Simulation summary

| Compound | Case | Functional | Remark | Result |
|---|---|---|---|---|
| interstitial F at the coincidence interface of C54 TiSi2(001) with Ta-terminated WC-type TaN(0001) | most stable interstitial site that displaces no host atom, one solute atom per 1.38 nm², matched at 7:19 surface cells, rotated by 4.2°, TaN strained by -1.2% and -1.8%, with a the shortest axis and c the longest | r²SCAN | not checked against measurements; an idealized interface, with no sites tried inside the TaN; may depend strongly on the coverage; the host has moments that may be an artifact | energy of the segregated solute minus that of the solute at an interstitial site in bulk TiSi2 -1.98 eV |
| interstitial H at the coincidence interface of C54 TiSi2(001) with N-terminated wurtzite AlN(000-1) | one solute atom per 0.79 nm², matched at 4:9 surface cells, rotated by 0.1°, AlN strained by 2.5% and 1.9%, with a the shortest axis and c the longest | r²SCAN | not checked against measurements; an idealized interface, with no sites tried inside the AlN | segregation energy at the most stable site, relative to an interstitial site in bulk TiSi2 (negative = favourable) -0.73 eV |
| F (interstitial) at the TiSi2(001)∥TiN(111) coincidence interface (Strukturbericht C54 TiSi2, N-terminated TiN) | one solute atom per 1.38 nm², matched at 7:19 surface cells, rotated by 4.2°, TiN strained by -3.1% and -3.6%, with a the shortest axis and c the longest | GGA-PBEsol | not checked against measurements; an idealized interface, with no sites tried inside the TiN | segregation energy at the most stable site, relative to an interstitial site in bulk TiSi2 (negative = favourable) -2.73 eV |